| crystal | symmetry | case | experiment | theory | remark | result |
|---|---|---|---|---|---|---|
| CuBa2O2F2 | I4/mmm, #139 | - | - | DFT-PBEsol | - | D(E) averaged from about 0.2 eV below to about 0.2 eV above EF 0.106 states/eV per atom |
| ordered InGaS0.5Se2.5 | P-3m1, #164 | - | - | r2SCAN+D3(BJ) | doubtful: the average over energy may be far from the value at the Fermi level itself, and can even change the other way | D(E) averaged from about 0.2 eV below to about 0.2 eV above EF 0.229 states/eV per atom |
| SbTeSe3 | P2_1/m, #11 | external pressure of 4.5 GPa | - | DFT-r2SCAN | - | D(E) averaged from about 0.2 eV below to about 0.2 eV above EF 0.148 states/eV per atom |
| V2LaSi2C | P4/mmm, #123 | - | - | DFT-PBEsol | - | D(E) averaged from about 0.2 eV below to about 0.2 eV above EF 0.607 states/eV per atom |
| B19 TiPt | Pmma | +2% biaxial strain in the (100) plane, other dimensions held | - | DFT-r2SCAN | - | D(E) averaged from about 0.2 eV below to about 0.2 eV above EF 0.928 states/eV per atom; average vF 3.240 10⁵ m/s; strain energy per atom 16.39 meV/atom; mean in-plane stress (negative in compression) 8.305 GPa |
| AlZnV4C2 | P-6m2, #187 | +1% uniaxial strain parallel to [1-100] | - | r2SCAN+D3(BJ) | - | D(E) averaged from about 0.2 eV below to about 0.2 eV above EF 0.590 states/eV per atom; strain energy per atom 1.064 meV/atom; uniaxial tensile stress (negative in compression) 3.068 GPa |
| NiPt2Fe | P4/mmm, #123 | - | - | r2SCAN-L | - | D(E) averaged from about 0.2 eV below to about 0.2 eV above EF 0.788 states/eV per atom; average vF 3.483 10⁵ m/s; spin polarization around the Fermi energy -57.93 %; highest spin moment of any atom 3.235 Bohr magnetons |
| PdLa2Sb2 | P6_3/mmc, #194 | external pressure of 1.5 GPa | - | DFT (LDA) | - | D(E) averaged from about 0.2 eV below to about 0.2 eV above EF 0.220 states/eV per atom |
| GaNiHf4N2 | P-6m2, #187 | - | - | optB88-vdW | - | D(E) averaged from about 0.2 eV below to about 0.2 eV above EF 0.623 states/eV per atom |
| Mo4AgGeC2 | P-6m2 | - | - | r2SCAN+SOC | - | D(E) averaged from about 0.2 eV below to about 0.2 eV above EF 0.508 states/eV per atom |
| FeB-type TiSi | Pnma | +3.6% shear strain between [001] and [100] | - | N12 | - | D(E) averaged from about 0.2 eV below to about 0.2 eV above EF 0.331 states/eV per atom; strain energy per atom 6.310 meV/atom; shear stress τ 3.890 GPa |
| Sn3S2Te4 | P3m1, #156 | - | - | r2SCAN+rVV10 | - | D(E) averaged from about 0.2 eV below to about 0.2 eV above EF 0.223 states/eV per atom |
| La2PtPd | Pmc21 | - | - | DFT-r2SCAN | - | D(E) averaged from about 0.2 eV below to about 0.2 eV above EF 0.629 states/eV per atom |
| MnS2 | P-3m1, #164 | - | MnS2 (Pa-3): ordered moment 5 μB (for Mn, 4.2 K) | LDA+SOC | - | D(E) averaged from about 0.2 eV below to about 0.2 eV above EF 0.675 states/eV per atom; highest spin moment of any atom 2.593 Bohr magnetons; highest atom-resolved orbital moment mL in absolute value 0.001 Bohr magnetons |
| ZrTi2PdSi4 | Pm | - | - | DFT-PBEsol | - | D(E) averaged from about 0.2 eV below to about 0.2 eV above EF 0.429 states/eV per atom |
| NbVBr6 | Fm-3m | - | - | DFT-PBEsol | - | D(E) averaged from about 0.2 eV below to about 0.2 eV above EF 0.646 states/eV per atom; spin polarization around the Fermi energy -33.54 %; highest spin moment of any atom 2.274 Bohr magnetons |
| Sc2YGe4 | Immm, #71 | - | - | DFT-r2SCAN | - | D(E) averaged from about 0.2 eV below to about 0.2 eV above EF 0.342 states/eV per atom |
| Y2Ru2Ga3 | C2/m | - | - | DFT-PBEsol | - | D(E) averaged from about 0.2 eV below to about 0.2 eV above EF 0.481 states/eV per atom |
| Co6IrMo | P4/mmm, #123 | - | - | DFT-PBEsol | - | D(E) averaged from about 0.2 eV below to about 0.2 eV above EF 1.360 states/eV per atom; highest spin moment of any atom 1.067 Bohr magnetons |
| SnNiLaSi | Cmcm, #63 | strained +5.4% in shear between [100] and [010] | - | TASK | - | D(E) averaged from about 0.2 eV below to about 0.2 eV above EF 0.363 states/eV per atom |
| infinite-layer CuSrO2 | - | -3.6% (100) biaxial strain, out-of-plane dimension fixed | - | DFT-PBEsol | - | D(E) averaged from about 0.2 eV below to about 0.2 eV above EF 0.170 states/eV per atom; average vF 6.921 10⁵ m/s; strain energy per atom 32.12 meV/atom; mean in-plane stress (negative in compression) -12.21 GPa |
| SnAl3IrY3Ge | P-6, #174 | -1.5% uniaxial strain parallel to [11-20] | - | DFT-HSE06 | - | D(E) averaged from about 0.2 eV below to about 0.2 eV above EF 0.203 states/eV per atom; strain energy per atom 1.940 meV/atom; uniaxial tensile stress (negative in compression) -2.093 GPa |
| AgCu3 | Pmmn | on the lattice of AgAl3 | - | DFT-PBEsol | - | D(E) averaged from about 0.2 eV below to about 0.2 eV above EF 0.360 states/eV per atom |
| V2N | P4_2/mnm, #136 | - | - | DFT-PBEsol | - | D(E) averaged from about 0.2 eV below to about 0.2 eV above EF 0.863 states/eV per atom |